First-principles data

With r2SCAN, we obtain for Pd3Te8 in R-3 a surface energy of the lowest termination of the easiest face of 0.19 J/m² and a work function of the lowest termination of the easiest face of 4.89 eV.
With r2SCAN, we obtain for Ba2NbO4 in I4/mmm a surface energy of the lowest termination of the easiest face of 0.49 J/m² and a work function of the lowest termination of the easiest face of 2.23 eV.
Calculations on V4SiC2 in Cmcm with r2SCAN yield a surface energy of the lowest termination of the easiest face of 2.00 J/m² and a work function of the lowest termination of the easiest face of 4.47 eV.
With r2SCAN, we obtain for Sc6Al2N in Fm-3m a surface energy of the lowest termination of the easiest face of 1.29 J/m² and a work function of the lowest termination of the easiest face of 3.83 eV.